formula & symmetry & functional & remark & result \\
\hline
Al$_2$Ga$_2$Ba$_2$Se$_7$S & Cm, no. 8 & r2SCAN meta-GGA & - & mean distance from S to its 2 nearest neighbours 2.288 Å; mean distance from Se to its 2 nearest neighbours 2.411 Å \\
K4Au4Se3S & Pm & r2SCAN meta-GGA & doubtful: two programs disagree under PBEsol & mean distance from S to its 2 nearest neighbours 2.329 Å \\
VZnAgS$_3$O & P1, no. 1 & GGA-PBEsol & - & mean distance from S to its 2 nearest neighbours 2.244 Å \\
ZrBa$_2$Li$_2$Se$_4$S & Cm, no. 8 & r2SCAN meta-GGA & - & mean distance from S to its 2 nearest neighbours 2.588 Å; mean distance from Se to its 2 nearest neighbours 2.548 Å \\
Na2Al2SeS3 & P1 & HSE06 hybrid DFT & - & mean distance from S to its 2 nearest neighbours 2.259 Å \\
W2SnSe3S2Te & Cm & r2SCAN+rVV10 & - & mean distance from S to its 2 nearest neighbours 2.457 Å; mean distance from Se to its 2 nearest neighbours 2.563 Å \\
Pd$_2$Rb$_4$SeS$_3$ & Cm, no. 8 & r2SCAN meta-GGA & - & mean distance from S to its 2 nearest neighbours 2.395 Å; mean distance from Se to its 2 nearest neighbours 2.491 Å \\
TlKSeS & Ima2, no. 46 & r2SCAN meta-GGA & - & mean distance from S to its 2 nearest neighbours 2.584 Å \\
NaLi3Be2TeS3 & Cm, #8 & HSE06 hybrid DFT & - & mean distance from S to its 2 nearest neighbours 2.106 Å; mean distance from Te to its 2 nearest neighbours 2.536 Å \\
Zn$_2$Pb$_3$S$_2$Te$_3$ & Cm, no. 8 & GGA-PBEsol & - & mean distance from S to its 2 nearest neighbours 2.326 Å \\
AlKSeS & C2, no. 5 & r2SCAN meta-GGA & - & mean distance from S to its 2 nearest neighbours 2.255 Å; mean distance from Se to its 2 nearest neighbours 2.383 Å \\
GaNaGeSe$_2$S$_2$ & C2, no. 5 & r2SCAN meta-GGA & - & mean distance from S to its 2 nearest neighbours 2.253 Å; mean distance from Se to its 2 nearest neighbours 2.392 Å \\
SiSeS & P2$_1$, no. 4 & HSE06+D3 & - & mean distance from S to its 2 nearest neighbours 2.134 Å; mean distance from Se to its 2 nearest neighbours 2.270 Å \\
P8SeS3 & P1 & r2SCAN+D3(BJ) & - & mean distance from S to its 2 nearest neighbours 2.155 Å \\
K2PdS3 & C2/m & HSE06 hybrid DFT & - & mean distance from S to its 2 nearest neighbours 2.444 Å \\
Au$_4$Mg$_2$Se$_3$S$_5$ & P1, no. 1 & HSE06 hybrid DFT & - & mean distance from S to its 2 nearest neighbours 2.367 Å \\
ordered InSe$_{2.5}$S$_{0.5}$ & P1, no. 1 & r2SCAN+D3(BJ) & - & mean distance from S to its 2 nearest neighbours 2.511 Å \\
Pt$_2$Si$_2$SO$_5$ & Cm, no. 8 & r2SCAN+rVV10 & - & mean distance from S to its 2 nearest neighbours 2.080 Å; mean distance from O to its 2 nearest neighbours 1.819 Å \\
W$_3$S$_8$O & Cmmm, no. 65 & r2SCAN meta-GGA & - & mean distance from S to its 2 nearest neighbours 2.312 Å \\
AgBS2 & C2/c & r2SCAN meta-GGA & - & mean distance from S to its 2 nearest neighbours 1.926 Å \\